Calculated properties

At the LAK with a full core hole on r2SCAN geometries level, an O atom (neighbours Ga at 1.93 Å (which has 4 O), In at 2.18 Å (6 O), In at 2.26 Å (4 O), In at 2.27 Å (6 O); 2.56 Å from the defect) at an O vacancy (charge 0; the missing O was bonded to 2 In and 1 Ga; nearest metals In at 1.5 Å, In at 1.8 Å, Ga at 2.2 Å, In at 3.6 Å and Ga at 3.7 Å) in amorphous indium gallium zinc oxide with an atomic ratio of In:Ga:Zn = 3:2:1 (remark: such values missed their lab check; a learned potential made the glass; the structure isn't a minimum in HSE06) shows an O K-edge XANES onset shift (same atom, with defect minus without) of -0.68 eV and a defect-induced shift of the same atom's O K-edge absorption centroid of -0.12 eV.

According to DD-PBE0 on HSE06 geometries, an Al–La defect pair (Al_{Hf}–La_{Zr}) in hafnium zirconate (HfZrO4) (#7) (polar orthorhombic phase, Hf and Zr in alternate (001) planes, charge -1, spin 1/2, about C1 symmetry, nucleus: La with 8 O at 2.32 to 2.75 Å, part of the defect, 2.5 Å from the atom with the most spin) (remark: this charge is never the stable one; the isotropic part lacks core polarization) has a ¹³⁹La isotropic hyperfine coupling constant of 40.5 MHz and an anisotropic ¹³⁹La hyperfine coupling constant b (A∥ = a + 2b) of 18.2 MHz.

According to r2SCAN+rVV10, the etch step (*N)SiF3 + H2O(g) → *NH + SiF3(OH)(g) (H2O breaking the last Si-N back bond; once the site has reacted with 2 HF) on β-Si3N4(0001) at surface densities of 6.0 F nm⁻² and 6.0 NH nm⁻² (simulation box with 1.50 nm² in-plane area) (remark: one edge is a state of the slab's back) has a bottom of the slab's unoccupied states relative to vacuum at the end of the step, with any evolved gas removed of -1.47 eV.

According to ωB97X-D3(BJ), the transition state of the gas-phase abstraction Cu(iPr-amd) + O → Cu(CH3CH(CH3)NC(CH2)NCH(CH3)CH3) + OH (triplet path; iPr-amd: N,N'-diisopropylacetamidinate) has a length of the breaking C–H bond of 1.34 Å, a Mayer bond order of the scissile carbon–hydrogen bond of 0.52, a length of the forming O–H bond of 1.21 Å and a Mayer bond order between the bond-forming O and H atoms of 0.46.

At the optB88-vdW on rev-vdW-DF2 geometries level, an ordered monolayer of the amine C4H11N (R-NH2 → RNH2*, R = butyl) on uncovered β-Ga2O3 (010) surface (molecular coverage 4.37 nm⁻², 3 per periodic cell) (remark: this kind of calculation missed its lab check; such changes were mostly too negative; includes a rearrangement of the surface) shows a vacuum level shift ΔE_vac on coating, excluding band bending of -2.45 eV.

At the r2SCAN+rVV10 level, MgCp2 adsorbed on bare hexagonal La2O3(0001) (non-dissociative adsorption, θ = 0.83 nm⁻²) (remark: not checked against measurements; partly dissociated, with a bond stretched by over 18%) shows an adsorption energy (negative if bound) of -1.31 eV.

At the optB88-vdW//rev-vdW-DF2 level, the reaction SiH4* + F* → SiH3* + HF* on Si-terminated IrSi(011) (axes b < a < c) precovered with 5.1 F per nm² (slab area 1.57 × 10⁻¹⁴ cm² per cell) (remark: not checked against measurements; an adsorbed state may be short-lived; it may split as it lands; the surface itself rearranges; the layer rearranges into a higher form than its reference, and a lower one may exist) shows an energy of reaction with all species adsorbed separately of -0.89 eV.

According to r2SCAN, an O atom (bonded to 2 In and 2 Zn; 2.84 Å from the defect) at an O vacancy holding one H (charge +1; as H on metal; the missing O was bonded to 2 In and 2 Zn; nearest metals Zn at 1.7 Å, Zn at 1.8 Å, In at 2.5 Å, In at 2.7 Å and Zn at 3.6 Å) in amorphous indium gallium zinc oxide with an atomic ratio of In:Ga:Zn = 3:1:1 (remark: such values missed their lab check; a learned potential made the glass) has a ¹⁷O QCC (C_Q) of 3.04 MHz and a quadrupolar asymmetry parameter ηQ of 0.79.

According to r2SCAN+rVV10, a slab model of the orthorhombic Pca21 ZrO2 (001) surface (free-standing, 6 cation layers) (polar axis c, 1×2 cell, 2 OH⁻ on the positive face and 2 H⁺ on the negative face, doped with 1 La for Zr plus 1 interstitial H per 53 Å² cell, dopants in the outermost cation layer at the positive face) (remark: not checked against measurements) has a ΔE_sol (host + hexagonal La2O3 + H2O → doped host + monoclinic ZrO2) of -1.780 eV per La.

At the binary-encounter-Bethe (BEB) theory on G0W0 levels//ωB97X-D3(BJ) level, gaseous SnCl2(NMe3) (name: dichloro(trimethylamine)tin) (remark: not checked against measurements) shows a peak position of the electron-impact ionization cross section of 67 eV.

According to optB88-vdW//rev-vdW-DF2, the reaction Al(Me-amd)(C2H5)2* → Al(C2H5)2* + Me-amd* on Al-terminated NiAl(100) (Me-amd: N,N'-dimethylacetamidinate) (remark: the same calculation in rev-vdW-DF2 missed its lab check) has a transition-state level on the energy profile, with the gas-phase reactant as zero of -2.53 eV.

According to r2SCAN ΔSCF, an O atom (neighbours In at 2.15 Å (which has 6 O), In at 2.17 Å (5 O), In at 2.28 Å (6 O), In at 2.37 Å (5 O); 2.5 Å from the defect) at an O vacancy (charge +2; the missing O was bonded to 3 In; nearest metals In at 2.3 Å, In at 2.7 Å, In at 2.8 Å, Zn at 2.9 Å and Zn at 3.0 Å) in amorphous indium zinc oxide with an atomic In:Zn ratio of 2:1 (remark: not checked against measurements; a learned potential made the glass; includes a lasting rearrangement of the glass; without the cell's charged background, about 0.2 eV higher per unit of positive charge) has an O 1s core-level binding energy shift relative to the O average in the defect-free film of -0.08 eV.

At the r2SCAN-D4/SMD//B3LYP-D4 with no outer waters level, the substitution equilibrium [Bi(H2O)8]³⁺ + Br⁻ ⇄ [BiBr(H2O)7]²⁺ + H2O in aqueous medium (remark: the same calculation in ωB97M-V/SMD missed its lab check; the method's mean absolute error on like measurements is 10.1 log units) shows a log K for binding at 25 °C of 9.5.

At the r2SCAN level, doubly H-occupied O vacancy in low-density a-InGaZnO4, ρ = 4.75 g cm⁻³ (remark: a learned potential made the glass; not checked against measurements; the RPA puts such levels lower in energy) shows a transition energy E(+2/0), standard deviation over sites of 0.18 eV and a standard deviation among sites of the charge-state transition level (+2/0), after any energetically downhill hop in either charge state of 0.18 eV.

According to DD-PBE0 on HSE06 geometries, a S–Ti defect pair (S_{C}–Ti_{Si}) in 4H-carborundum (4H polytype, charge 0, spin 1, on the quasi-cubic site of C and the quasi-cubic site of Si, about C3v symmetry, nucleus: S with 3 Si at 2.16 to 2.17 Å and 1 Ti at 2.31 Å, part of the defect, 2.31 Å from the atom with the most spin) (remark: the isotropic part lacks core polarization) has an isotropic component of the sulfur-33 hyperfine interaction of -12.4 MHz and a ³³S axial hyperfine coupling constant b (where A∥ = a + 2b) of -0.07 MHz.

At the r2SCAN level, an O atom (bonded to 1 Ga and 2 Zn; 2.85 Å from the defect) at interstitial H (charge -1; as H on metal; nearest metals Zn at 1.6 Å, Zn at 1.7 Å, Zn at 2.8 Å, Zn at 3.1 Å and Zn at 3.2 Å) in amorphous gallium zinc oxide with an atomic Ga:Zn ratio of 1:5 (remark: such values missed their lab check; a learned potential made the glass; usually not the lowest form at this charge; includes a lasting rearrangement of the glass) shows a ¹⁷O QCC (C_Q) of 3.52 MHz and a quadrupolar asymmetry parameter ηQ of 0.84.